Computed values

r2SCAN+U+rVV10 predicts that MoMnI6 in P312 has an enthalpy of formation of -0.51 eV per atom.
r²SCAN gives AuCuCs2O2 in Imm2 an enthalpy of formation of -1.00 eV per atom.
r2SCAN+rVV10 predicts that BaLi2Cl4 in I-42m has an enthalpy of formation of -2.35 eV per atom.
r²SCAN predicts that Tl2MnLu6 in P-62m has an enthalpy of formation of -0.23 eV per atom.
GGA-PBE gives K3B6O10Br in R3m an enthalpy of formation of -2.35 eV per atom.
GGA-PBE predicts that CrPdRbF6 in F-43m has an enthalpy of formation of -2.15 eV per atom.
r²SCAN predicts that Pt3Cd2O8 in C2/m has an enthalpy of formation of -0.79 eV per atom.
r²SCAN predicts that AcAu2 in I41/amd has an enthalpy of formation of -0.88 eV per atom.
r²SCAN gives alpha-zinc metaphosphate an enthalpy of formation of -2.22 eV per atom. In experiments on ZnP2O6 (phase not stated), the formation enthalpy is -497.9 kcal/mol (single crystal, 298.15 K).
r2SCAN+rVV10 gives half-Heusler BiAuCa an enthalpy of formation of -0.79 eV per atom.
HSE gives HfBeO3 in R-3c an enthalpy of formation of -3.21 eV per atom.
r2SCAN+U predicts that V2NaKCl6 in P312 has an enthalpy of formation of -1.80 eV per atom.
r2SCAN+U predicts that LuCoO3 in P-3m1 has an enthalpy of formation of -2.48 eV per atom.
GGA-PBE predicts that Nb3YO6 in P6322 has an enthalpy of formation of -2.74 eV per atom.
GGA-PBE predicts that ScIrSn in P-62m has an enthalpy of formation of -0.78 eV per atom.
GGA-PBE gives YLiSi in P-62m an enthalpy of formation of -0.62 eV per atom.
r²SCAN gives Pd2CoMn3As3 in Amm2 an enthalpy of formation of -0.38 eV per atom.
vdW-DF-cx gives bismuth oxysulfide (Bi2O2S) in I4/mmm an enthalpy of formation of -1.06 eV per atom.
r²SCAN gives V3Mn2O8 in R-3m an enthalpy of formation of -2.37 eV per atom.
r2SCAN+rVV10 predicts that Hg6Cs2Te7 in P42nm has an enthalpy of formation of -0.41 eV per atom.
r2SCAN+rVV10 gives InGeTe in R-3m an enthalpy of formation of -0.25 eV per atom.
r2SCAN+rVV10 gives CdBiO2I in P21/m an enthalpy of formation of -1.19 eV per atom.
r²SCAN predicts that FeZn3 in P63/mmc has an enthalpy of formation of 0.03 eV per atom.
GGA-PBE gives NiCaSi2 in Cmcm an enthalpy of formation of -0.55 eV per atom.
GGA-PBE predicts that NbBaO2N in P3121 has an enthalpy of formation of -2.26 eV per atom.
r2SCAN+U gives MnCdO2 in P3m1 an enthalpy of formation of -1.59 eV per atom.
r²SCAN predicts that LaLiK2P2 in P-4m2 has an enthalpy of formation of -0.91 eV per atom.
r²SCAN predicts that Mn2LiGe in Fm-3m has an enthalpy of formation of -0.17 eV per atom.
r²SCAN predicts that FeSi2 in Cmcm has an enthalpy of formation of -0.18 eV per atom. When FeSi2 (β-lebeauite, Cmce) is measured, the formation enthalpy is -19.4 kcal/mol (298 K).
r²SCAN predicts that TaNiBi in Pmma has an enthalpy of formation of -0.02 eV per atom.
r2SCAN+U predicts that LiFeGe2O6 in C2/c has an enthalpy of formation of -1.94 eV per atom.
r2SCAN+U predicts that VKF4 in Pnma has an enthalpy of formation of -3.22 eV per atom.